First-principles data

When the electron-induced fragmentation of gas-phase YO into O⁺, a neutral yttrium atom and 2 outgoing electrons is calculated with B2GP-PLYP-D3(BJ)//ωB97X-D3(BJ) (remark: not checked against measurements; an atom's spin-orbit lowering may be too small), the minimum energy thermochemically required for the reaction at 0 K is 20.87 eV.
We ran HSE06 on r2SCAN+rVV10 geometries on a free-standing (111) film of 3 cation layers cut from polar orthorhombic (Pca21) HfO2 (polar axis c, with 1 × (OH⁻ added on the positive face and H⁺ added on the negative face) per 45 Å² cell) (remark: this method missed its lab check; sensitive to the arrangement of H; the k-mesh can miss a band edge) and found that its bulk-referenced IP on the positive side of the polarization is 7.75 eV and its IP (bulk VBM, P⁻ surface) is 7.34 eV.
We ran PBEsol on r2SCAN geometries on the antiphase boundary with (110) as its boundary plane in cubic ZnS (zinc sulfide) in F4̄3m (with in-plane displacement from the ideal configuration, p-type, carrier density 2×10²⁰ cm⁻³) (remark: not checked against measurements) and found that its fault energy per unit area is 2231 mJ/m².
When the gas-phase reaction Al(iPr-amd)I2 → Al(CH3CH(CH3)NC(CH3)NCHCH3)I2 + CH3 (iPr-amd: N,N'-diisopropylacetamidinate) is calculated with r2SCAN+rVV10//PBE0-D3(BJ) (remark: not checked against measurements), the reaction enthalpy at 298 K is 289.1 kJ mol⁻¹.
When gaseous SiCl4(PMe3) (name: tetrachloro(trimethylphosphine)silicon) is calculated with ωB97M-V without VV10//ωB97X-D3(BJ), the molecular dipole moment is 7.28 D.
We ran PBEsol ΔSCF on r2SCAN+rVV10 geometries on a C atom (bonded to 2 H and 2 C; one of 2 alike) of intact adsorbed Mg(EtCp)2 on α-cristobalite SiO2(101) with 4.9 single silanols per nm² (coverage 0.61 per nm²) (remark: its lab check passed, but had no case like this) and found that its C 1s BE (vs. E_vac of the adsorbate-free surface, one-point calibration to experiment) is 289.65 eV.
We ran transition-state theory on PBE0-D3(BJ) on the gas-phase reaction Rh(OAc)3 + H2 → RhH(OAc)2 + AcOH (remark: not checked against measurements; oxidative addition wasn't searched) and found that its base-10 logarithm of the per-molecule reaction rate in s⁻¹ at 200 °C and p(co-reactant) = 100 Pa is -3.0, its base-10 logarithm of the per-molecule reaction rate in s⁻¹ at 300 °C and p(co-reactant) = 100 Pa is -1.7 and its base-10 logarithm of the per-molecule reaction rate in s⁻¹ at 400 °C and p(co-reactant) = 100 Pa is -0.7.
We ran r2SCAN-D4/SMD//B3LYP-D4 on the aqueous cleavage of the Ge-Si bond of GeH(SiH3)F-SiH3 (a cluster model of SiGe) by HF2⁻ (3 further explicit waters, etchant at 1 mol/L, an alternative to the lowest path found, associative path) (remark: this method missed its lab check; ωB97M-V's barriers for Ge and SiGe are far above those from measured etch rates) and found that its free energy of activation ΔG_act (25 °C, max. rise from reactants or any prior minimum) is 137.2 kJ mol⁻¹.
When missing O atom with 2 H atoms added, near the boundary of amorphous Al₂O₃ on amorphous InGa₃Zn₂O₈ (in the amorphous Al₂O₃, 0.4 Å away from interface 2) is calculated with TASK (remark: one site in one model; one charge is only metastable; includes a wider rearrangement of the stack; the same calculation in HSE06 missed its lab check), the +2/+1 CTL referenced to the VBM of amorphous InGa₃Zn₂O₈ is 4.94 eV and the +1/0 CTL referenced to the VBM of amorphous InGa₃Zn₂O₈ is 0.14 eV.
When wurtzite-structure GaN with 16.7% of its cation sites occupied by La ((0001) film, biaxial strain ε = -2%, one quasi-random cation arrangement in a Ga₄₀La₈N₄₈ cell) is calculated with r²SCAN (remark: not checked against measurements), the thickness coupling coefficient kt² is 0.8 %.
When an O atom (bonded to 2 In and 2 Ga at 1.83 to 2.64 Å) in amorphous In-Ga-Zn oxide (In:Ga:Zn = 2:2:1) (defect-free, quenched sample 6) is calculated with HSE06 on r2SCAN geometries (remark: such values missed their lab check; a learned potential made the glass; the sign means little, as η is near 1), the electric quadrupole coupling constant C_Q of the O-17 nucleus is -3.26 MHz.
We ran transition-state theory with Eckart tunneling on r2SCAN-D4//ωB97X-D3(BJ) on the gas-phase protolysis TaBr5 + N2H4 → Ta(NH2NH)Br4 + HBr (remark: the same calculation in ωB97M-V missed its lab check on rates; overstated, as the saddle lies below the reactants) and found that its log10 k at 100 °C (high-pressure limit, k in cm³ molecule⁻¹ s⁻¹) is -11.9, its log10 k at 200 °C (high-pressure limit, k in cm³ molecule⁻¹ s⁻¹) is -12.7, its log10 k at 300 °C (high-pressure limit, k in cm³ molecule⁻¹ s⁻¹) is -13.2 and its log10 k at 400 °C (high-pressure limit, k in cm³ molecule⁻¹ s⁻¹) is -13.5.
We ran r2SCAN + T-matrix and Boltzmann transport on a vacancy on O's site in beta-Ga2O3 in C2/m (threefold (two tetrahedral Ga neighbors) O site, neutral, averaged over directions) (remark: this method missed its lab check; a lower structure may have been missed; this charge state may not be the stable one) and found that its defect density threshold for 10% suppression of κph at T = 300 K is 9e+19 per cm³.
We ran r2SCAN+rVV10 on a free-standing (001) slab of polar orthorhombic (Pca21) Hf₀.₅Zr₀.₅O₂ with 7 cation layers (polarization axis c, Hf/Zr/Hf/Zr plane sequence, bare slab, positive and negative faces refer to the as-cut polarization) (remark: this method missed its lab check; the film left that phase as it relaxed, and what it became depends on the search) and found that its expansion (+) or contraction (−) of the 1–2 cation layer spacing relative to bulk (numbering starts at the face the polarization points toward) is 6.9 %, its expansion (+) or contraction (−) of the 2–3 cation layer spacing relative to bulk (numbering starts at the face the polarization points toward) is 5.3 %, its expansion (+) or contraction (−) of the 3–4 cation layer spacing relative to bulk (numbering starts at the face the polarization points toward) is 4.6 %, its expansion (+) or contraction (−) of the 4–5 cation layer spacing relative to bulk (numbering starts at the face the polarization points toward) is 4.4 %, its expansion (+) or contraction (−) of the 5–6 cation layer spacing relative to bulk (numbering starts at the face the polarization points toward) is 5.0 % and its expansion (+) or contraction (−) of the 6–7 cation layer spacing relative to bulk (numbering starts at the face the polarization points toward) is 4.5 %.
When gaseous CoCp(CNMe) (name: (cyclopentadienyl)(methyl isocyanide)cobalt) is calculated with ωB97M-V//ωB97X-D3(BJ), the multiplicity of the electronic ground state is 3.
We ran r2SCAN+rVV10 on a free-standing (101) film of 6 cation layers cut from rutile (P42/mnm) SnO2 (with 1 × (3 O replaced by 2 N) on each face per 27 Å² cell) (remark: not checked against measurements) and found that its surface energy γ (mean of both faces, relative to the crystal and free NH3 and H2O at 0 K) is 4.47 J/m^2, its energy relative to the bulk rutile (P42/mnm) phase and free NH3 and H2O at 0 K is 1263.2 meV per cation, its ΔE_rxn for the bare film reacting with NH₃ to release H₂O, per 3 O exchanged for 2 N (negative = exothermic) is 4.301 eV, its absolute value of the vacuum-level discontinuity across the film is 0.00 eV and its Δ(E_vac − E_VBM) relative to the bare film (bulk VBM, mean of the two faces) is -0.65 eV.
We ran r2SCAN on r2SCAN+rVV10 geometries on a Cl atom (bonded to Si, and to Ru of the surface; one of 4 alike) of intact adsorbed Si2Cl6 on pristine RuAl (110) facet (at a coverage of 1.00/nm²) (remark: at best metastable, as a reacted form is lower) and found that its ground-state Bader charge of Cl is -0.74 e, its net Bader charge of the core-ionized chlorine atom, core-hole charge included is -0.17 e and its increase in the adsorbate's Bader electron population with the core hole (an overestimate of the charge transfer) is 0.66.
When SiHOC(CH₃)(CHC(CH₃)(O))/CoSi₂(111) (Si-terminated) is calculated with rev-vdW-DF2, the maximum C–O bond distance in the adsorbate is 1.45 Å, the oxygen–silicon bond length in the adsorbate is 1.66 Å and the silicon–hydrogen bond length in the adsorbate is 1.49 Å.
We ran r2SCAN ΔSCF on r2SCAN+rVV10 geometries on an N atom (bonded to N, and to 3 Mo of the surface; one of 2 alike) of intact adsorbed N2 on bare Mo(110) (coverage 0.89 per nm²) (remark: not checked against measurements) and found that its N 1s core-electron binding energy shift (ΔCEBE) from N-bound N in N₂ vapor, vacuum-referenced by adding the adsorbate-free surface's work function is -6.89 eV, its N 1s core-level shift in the initial-state approximation (referenced to N bonded to N in gas-phase N₂, with the pre-adsorption work function added) is -0.21 eV and its final-state effect on the nitrogen 1s core-level shift from nitrogen bonded to another N atom in an isolated N₂ molecule after vacuum-level alignment with the adsorbate-free surface's work function is -6.68 eV.
When dissociative electron capture by gaseous MoOBr₃ to give MoBr₃ + O⁻ is calculated with PBE0-D3(BJ)//ωB97X-D3(BJ) (remark: not checked against measurements), the minimum energy thermochemically required for the reaction at 0 K is 4.51 eV.
When an O atom (bonded to 1 H at 0.97 Å and 2 Si at 1.74 to 1.87 Å; bonded to the added H; 1.0 Å into the amorphous SiO2 from the interface) at interstitial H (charge +1; 1.2 Å into the amorphous SiO2 from the interface) in a stack of SiO₂ on (110)-oriented Si is calculated with r2SCAN ΔSCF on HSE06 geometries (remark: atoms' shifts narrowly missed their lab check; one small model of the interface), the ΔEB(O 1s) relative to the same atom in the defect-free system is 3.36 eV.
When a Ga atom (neighbours O at 1.85, 1.86 and 1.92 Å; nearest metal Zn at 2.85 Å; 1.82 Å from the defect) with the most spin in its sphere at an O vacancy (charge +1; the missing O was bonded to 2 Ga and 1 Zn; nearest metals Zn at 1.8 Å, Ga at 1.8 Å, Ga at 2.9 Å, Ga at 3.2 Å and Ga at 3.2 Å) in amorphous In-Ga-Zn oxide (In:Ga:Zn = 1:2:1) is calculated with r²SCAN (remark: not checked against measurements; a learned potential made the glass; this method's Ga and In couplings were 30 to 70% too small in two measured radicals; the isotropic part lacks core polarization; this form is never the stable one in HSE06), the ⁶⁹Ga isotropic hyperfine coupling constant is 2182 MHz, the principal ⁶⁹Ga hyperfine coupling constant of smallest magnitude is 2105 MHz, the intermediate-magnitude principal value of the ⁶⁹Ga hyperfine tensor is 2105 MHz and the largest-magnitude ⁶⁹Ga A-tensor principal component is 2336 MHz.
When an O atom (bonded to 1 Ga and 3 Zn; 2.80 Å from the defect) at interstitial H (charge -1; as H on metal; nearest metals Zn at 1.7 Å, In at 2.0 Å, Ga at 2.9 Å, Zn at 2.9 Å and Zn at 3.2 Å) in amorphous mixed oxide of indium, gallium and zinc in the atomic proportions 3:1:2 is calculated with r²SCAN (remark: not checked against measurements; a learned potential made the glass; usually not the lowest form at this charge; without the cell's charged background, about 0.2 eV higher per unit of positive charge; with the core hole its sign may differ), the O 1s binding energy shift in the initial-state approximation, relative to the O mean in the pristine film is 0.48 eV and the change in the atom's initial-state O 1s binding energy on introducing the defect is -0.23 eV.
We ran PBEsol on HSE06 geometries on Zn substituting for Si (Zn_Si) in 4H-SiC (polytype: 4H, defect charge: +1, total spin: 3/2, Si site: hexagonal, approx. defect point group: C3v) (remark: such values missed their lab check; not corrected for spin contamination; values under 150 MHz may be the supercell's) and found that its spin-spin dipolar zero-field splitting parameter D is 97 MHz and its absolute value of the rhombic ZFS parameter E (spin-spin part) is 0.00 MHz.